First-principles data

[PBEsol] (11-20)-oriented SrOs2O6 surface [P-31m, trigonal], film 10.6 angstroms in thickness (remark: doubtful: the cells may differ in a second way, such as a distortion that only some of them made, so their differences needn't come from the stated change): E_vac − E_CBM = 4.64 eV
[HSE06] (11-20)-oriented Y2AsSb surface [P6_3/mmc, hexagonal], film 4.2 angstroms in thickness: E_vac − E_CBM = 3.90 eV
[HISS+SOC] (110)-oriented GaAl2P3 surface [Cmc2_1, orthorhombic], film 7.6 angstroms in thickness: E_vac − E_CBM = 3.58 eV
[r2SCAN] (001)-oriented perovskite YGaO3 surface, film 7.9 angstroms in thickness: E_vac − E_CBM = 3.00 eV
[HSE12] Rb2ZrCl4Br2 [I4/m], (101) surface, 11.9 Å film: E_vac − E_CBM = 2.82 eV
[r2SCAN] Sc2Ge2Se5 [Cm], (010) surface, 10.9 Å film: E_vac − E_CBM = 3.58 eV
[r2SCAN-L] HfZrSSe3, 2D slab: E_vac − E_CBM = 4.98 eV
[HSE06@PBE] (110)-oriented Zn2CdS3 surface [Cmc2_1, orthorhombic], film 17.5 angstroms in thickness: E_vac − E_CBM = 3.71 eV
[PBEsol] MnNbO4 [I-4m2], (100) surface, 3.9 Å film: E_vac − E_CBM = 5.42 eV
[HISS] Sr2CaBN3 [P4/mmm], (110) surface, 13.0 Å film: E_vac − E_CBM = 1.20 eV
[HISS] (100)-oriented GdFeO3-type bismuth manganite surface, film 11.2 angstroms in thickness (remark: doubtful: this k-mesh is coarse for a metal): E_vac − E_CBM = 4.19 eV
[PBEsol] CsPbAs [R3m], (010) surface, 19.6 Å film: E_vac − E_CBM = 2.52 eV
[vdW-DF-C09] GeRhTe3, sheet: E_vac − E_CBM = 4.30 eV
[LDA] GaAl2PSb2 [Cm], (010) surface, 8.4 Å film: E_vac − E_CBM = 4.17 eV
[vdW-DF3-opt1] beta-TeI [C2/m], sheet, 2 layers: E_vac − E_CBM = 5.02 eV
[HSE06] (010)-oriented Ba2TiS3Se surface [Immm, orthorhombic], film 4.9 angstroms in thickness: E_vac − E_CBM = 2.96 eV
[r2SCAN] ZrTeHI [R3m, rhombohedral], 2D slab, 2L (remark: doubtful): E_vac − E_CBM = 2.74 eV
[TASK] AuGaTe2 [Ibam, orthorhombic], 2D slab, 1-layer slab: E_vac − E_CBM = 3.64 eV
[r2SCAN] (110)-oriented Fr2Se surface [Fm-3m, cubic], film 8.9 angstroms in thickness: E_vac − E_CBM = 1.66 eV
[HISS+SOC] (11-20)-oriented Cd2Zn2Se3Te surface [R3m, rhombohedral], film 10.5 angstroms in thickness: E_vac − E_CBM = 3.83 eV
[r2SCAN+rVV10] (001)-oriented CoGeTe surface [Pbca, orthorhombic], film 16.5 angstroms in thickness: E_vac − E_CBM = 4.78 eV
[r2SCAN] (11-20)-oriented RaCd2P2 surface [P-3m1, trigonal], film 6.6 angstroms in thickness: E_vac − E_CBM = 3.08 eV
[HSE06] Cu2MoSe4 [I-42m, tetragonal], 2D slab, 4L: E_vac − E_CBM = 4.21 eV
[HSE06] (001)-oriented trirutile zinc tantalate surface, film 9.2 angstroms in thickness: E_vac − E_CBM = 4.32 eV